* hexagonal ZrO (space group P-62m), +0.8% uniaxial strain along [1-100]: DFT (r2SCAN) lowest optical phonon frequency at Γ (imaginary shown as negative) 189.7 1/cm
* Mo2NZr (space group #65), on the lattice of Hf2ZrN: HISS lowest optical phonon frequency at Γ (imaginary shown as negative) -75.05 1/cm
* KOSbSr2 (space group #123): DFT (PBEsol) lowest optical phonon frequency at Γ (imaginary shown as negative) 59.36 1/cm
* SrAs (space group Immm): PET-OMat-S (machine-learned potential) lowest optical phonon frequency at Γ (imaginary shown as negative) 77.38 1/cm
* RhSn (space group #194): BEEF-vdW lowest optical phonon frequency at Γ (imaginary shown as negative) 132.6 1/cm
* SrCaO2 (space group P4/mmm), at 8 GPa: PET-OMAD-S (machine-learned potential) lowest optical phonon frequency at Γ (imaginary shown as negative) 143.3 1/cm, average κL at room temperature 11.11 W m⁻¹ K⁻¹, 300 K lattice thermal conductivity (LTC) transverse to the c axis 12.03 W m⁻¹ K⁻¹, c-axis κ_lat at room temperature 9.280 W m⁻¹ K⁻¹, average lattice thermal conductivity of the isotopically pure crystal at room temperature 11.22 W m⁻¹ K⁻¹
* BaCdOSe (space group #186): DFT (r2SCAN) lowest optical phonon frequency at Γ (imaginary shown as negative) 41.94 1/cm, average high-frequency dielectric constant 4.937, n_avg (long-wavelength limit, mean over directions) 2.222, Δn (ne − no) -0.218
* Hf3InN (space group #221), on the lattice of Ti3InN: HISS lowest optical phonon frequency at Γ (imaginary shown as negative) -83.00 1/cm
* strontium gallate (SrGa2O4) (space group #62): DFT (r2SCAN) lowest optical phonon frequency at Γ (imaginary shown as negative) 85.96 1/cm
* Li2Al2Se3Te (space group C2): DFT (PBEsol) lowest optical phonon frequency at Γ (imaginary shown as negative) 64.00 1/cm, average high-frequency dielectric constant 5.479, n_avg (long-wavelength limit, mean over directions) 2.341
* Na2Li2SnO4 (space group C2/m), +1.5% uniaxial strain along [100]: DFT (r2SCAN) lowest optical phonon frequency at Γ (imaginary shown as negative) 151.6 1/cm, average high-frequency dielectric constant 2.944, n_avg (long-wavelength limit, mean over directions) 1.716
* As3In7P3Sb (space group #160): DFT (PBEsol) (remark: metallic, and in good metals electrons carry most of the heat; the lattice part leaves out scattering by electrons, so may be too high) lowest optical phonon frequency at Γ (imaginary shown as negative) 23.47 1/cm, average κL at room temperature 9.515 W m⁻¹ K⁻¹, 300 K lattice thermal conductivity (LTC) transverse to the c axis 10.49 W m⁻¹ K⁻¹, c-axis κ_lat at room temperature 7.569 W m⁻¹ K⁻¹, average lattice thermal conductivity of the isotopically pure crystal at room temperature 9.539 W m⁻¹ K⁻¹
* AsGa2In3Sb4 (space group #160), -2.25% uniaxial strain along [0001], other dimensions held: PET-OMAD-S (machine-learned potential) lowest optical phonon frequency at Γ (imaginary shown as negative) 24.58 1/cm
* SSr3Te2 (space group #139): DFT (PBEsol) lowest optical phonon frequency at Γ (imaginary shown as negative) 43.19 1/cm
* AlNbO4 (space group P21/c): SevenNet-0 (machine-learned potential) lowest optical phonon frequency at Γ (imaginary shown as negative) -28.42 1/cm
* Ca2HfZrP4 (space group P2/m): hybrid DFT (HSE06) lowest optical phonon frequency at Γ (imaginary shown as negative) 82.70 1/cm